Calculated properties

1. alpha-alumina, substitutional Hf impurity at the Al site complexed with interstitial H (Hf_{Al}–Hᵢ), charge -1, spin 1/2, about C1 symmetry, nucleus: Al with 6 O at 1.83 to 2.00 Å, 2.89 Å from the atom with the most spin: DD-PBE0 on HSE06 geometries ²⁷Al quadrupolar coupling constant -4.79 MHz, net spin within the atom's Voronoi cell 0.006 electrons